Compound & Space group & Case & Theory & Remark & Result \\
\hline
H2CoO2 & C2/m & Ag at the Co position, 1 out of 6 & r2SCAN & doubtful: the moment doesn't fit the electron count, so bands are partly filled on this k-mesh & net spin magnetization integrated over the cell 3.246 Bohr magnetons; largest on-site spin moment 2.707 Bohr magnetons \\
silver tetrafluoroaurate & Fmmm & Pb at the Ag position, 1 out of 4 & LDA & doubtful & net spin magnetization integrated over the cell 0.325 Bohr magnetons; largest on-site spin moment 0.052 Bohr magnetons \\
triclinic potassium iodate & P1 & Si at the I position (site 4 of 4), 25% Si substitution & PBEsol & - & net spin magnetization integrated over the cell 0.901 Bohr magnetons; largest on-site spin moment 0.154 Bohr magnetons \\
ordered Sn0.75Ge0.25O2 & Cmmm & neutral missing Sn atom (site 2 of 2), supercell size: 24 atoms & PBEsol & - & net spin magnetization integrated over the cell 3.998 Bohr magnetons; largest on-site spin moment 0.341 Bohr magnetons \\
Ba2ScTaO6 & Amm2 & P substituting for O (next to 2 Ta), 1 in 18 & WC & - & net spin magnetization integrated over the cell 1 Bohr magnetons; largest on-site spin moment 0.668 Bohr magnetons \\
InGa3Te2Se2 & P3m1 & Sn substituting for In, 25% Sn & LDA & doubtful & net spin magnetization integrated over the cell 0.378 Bohr magnetons; largest on-site spin moment 0.040 Bohr magnetons \\
vacancy-ordered double perovskite cesium hexaiodohafnate & - & neutral missing Cs atom, supercell size: 36 atoms & B3LYP & doubtful & net spin magnetization integrated over the cell 1 Bohr magnetons \\
In2ScGaO6 & R3 & Hg at the In position (site 2 of 2), 1 out of 8 & PBEsol & - & net spin magnetization integrated over the cell 1 Bohr magnetons; largest on-site spin moment 0.148 Bohr magnetons \\
SiO2 & P6322 & As substituting for O (site 2 of 2), 1 in 24 & PBE & - & net spin magnetization integrated over the cell 1 Bohr magnetons; largest on-site spin moment 0.298 Bohr magnetons \\
open-framework Si (Si24) & Cmcm & neutral Si vacancy (site 1 of 3), 36-atom cell & PBE & doubtful: the moment doesn't fit the electron count, so bands are partly filled on this k-mesh & net spin magnetization integrated over the cell 1.109 Bohr magnetons; largest on-site spin moment 0.175 Bohr magnetons \\
ZrO2 & P42/nmc & Nb substituting for Zr, 1 in 8 & SCAN & - & net spin magnetization integrated over the cell 1 Bohr magnetons; largest on-site spin moment 0.849 Bohr magnetons \\
Cd2Sn2GeO8 & P-1 & Cr substituting for Sn, 1 in 4 & SCAN & doubtful: the run may have ended in a false, metastable or unconverged electronic or spin state & net spin magnetization integrated over the cell 0.000 Bohr magnetons; largest on-site spin moment 0.102 Bohr magnetons \\
Mg3Zn4O7 & R3m & neutral missing Zn atom (site 2 of 4), supercell size: 42 atoms & vdW-DF-cx & - & net spin magnetization integrated over the cell 1.987 Bohr magnetons; largest on-site spin moment 0.397 Bohr magnetons \\
wurtzite gallium mononitride & P6_3mc & neutral missing Ga atom, supercell size: 36 atoms & r2SCAN & - & net spin magnetization integrated over the cell 3 Bohr magnetons; largest on-site spin moment 0.519 Bohr magnetons \\
Ga2AlP2As & P3m1 & Mg at the Al position, 1 out of 4 & HSE06 & doubtful & net spin magnetization integrated over the cell 0.000 Bohr magnetons; largest on-site spin moment 0.000 Bohr magnetons \\